DFT results

berndtite (SnS₂) (No. 164) by r²SCAN+D3(BJ)-ATM+SOC → average volume per atom 23 Å³ per atom
Mn₅ZnGa₂ (No. 139) by MACE-MPA-0 (machine-learned potential) → average volume per atom 13 Å³ per atom
Nb₂WMo (No. 216) by SevenNet-0 (machine-learned potential) → average volume per atom 17 Å³ per atom
AgInSn₃ (No. 12) by PET-MAD-S 1.6 (machine-learned potential) → average volume per atom 26 Å³ per atom
BeCdSn₂As₄ (No. 121) by TPSS → average volume per atom 26 Å³ per atom
Mn₂CoNi₁₂ (No. 12) by MEAM (force field) → average volume per atom 11 Å³ per atom
Pd₃NiZn₂ (No. 65) by PET-OMat-S (machine-learned potential) → average volume per atom 14 Å³ per atom
Pt₂AuAg₈ (No. 12) by DFT (PBEsol) → average volume per atom 16 Å³ per atom
Ag₂HgSnS₃Te (No. 8) by DFT (r2SCAN) → average volume per atom 27 Å³ per atom
Sc₂BiTe (No. 166) by DFT (LDA) → average volume per atom 25 Å³ per atom
Sc₂AuAg₃ (No. 99) by DFT (PBEsol) → average volume per atom 18 Å³ per atom
TiMn2Ga5 (I4/mmm) by DFT (r2SCAN) → average volume per atom 15 Å³ per atom
BaSrAg6In (P3m1) by hybrid DFT (HSE06) → average volume per atom 25 Å³ per atom
Ru₃Pd₃Al₅Ga (No. 35) by DFT (r2SCAN) → average volume per atom 14 Å³ per atom
ZrNH (No. 216) by DFT (r2SCAN) → average volume per atom 10 Å³ per atom
A15 Nb3Al (Pm-3n) by DFT (r2SCAN) → average volume per atom 17 Å³ per atom